freestanding (111)-oriented Hf0.5Zr0.5O2 thin film 3 cation layers thick, cut from the ferroelectric orthorhombic Pca2_1 phase, polar axis: c, ordering: alternate Hf and Zr planes, adsorbate loading per face: 4 H2O per 45 Å²
functional: r2SCAN+rVV10
remark: not checked against measurements
energy of the crystal that it was cut from relative to the bulk monoclinic (P21/c) phase: 38.7 meV per cation